Calculated properties

## pseudomorphic Ru/c-TaN(100) with a clean substrate surface
DFT-PBEsol results
remark: the same calculation in r2SCAN+rVV10 missed its lab check on wetting; a layer relaxed to another structure in this method; includes a change of the substrate itself; a form with a torn or sheared substrate is lower; a soft, vacancy-free slab, unlike the real crystal; the slab's layers can slide, which moves energies by 0.2 eV
film growth energy per atom for monolayer 3, referenced to the relaxed bulk metal: 0.13 eV

## pseudomorphic Ru overlayer on Ti(0001)
rev-vdW-DF2 results
remark: the same calculation in r2SCAN+rVV10 missed its lab check on wetting; the slab's magnetism may be an artefact
film growth energy per atom for monolayer 3, referenced to the relaxed bulk metal: 0.16 eV

## pseudomorphic Nb overlayer on Pd(111)
RPBE results
remark: the same calculation in r2SCAN+rVV10 missed its lab check on wetting; the slab's magnetism may be an artefact
film growth energy per atom for monolayer 3, referenced to the relaxed bulk metal: 0.21 eV

## pseudomorphic Rh overlayer on Ni(111)
rev-vdW-DF2 results
remark: the same calculation in r2SCAN+rVV10 missed its lab check on wetting
film growth energy per atom for monolayer 3, referenced to the relaxed bulk metal: 0.52 eV